Computed values

crystal & system & method & remark & ΔZPE of the pre-reaction complex (vs. free molecule + bare glass) [eV] & ZPE of the transition state minus that of the free gas and the empty glass [eV] & ZPE correction to ΔE$_{rxn}$ (relative to the separated gas molecule and glass) [eV] \\
\hline
GeS$_{2}$ glass & reaction Ge-S + NH3 → Ge-NH2 + H-S of one molecule with one Ge-S bond, at one 2.21 Å bond picked as typical, with the attacked Ge bonded to 4 S, and the leaving S to 2 Ge at an angle of 99° to the bond & r2SCAN+rVV10 & a learned potential made the glass & 0.10 & -0.07 & -0.01 \\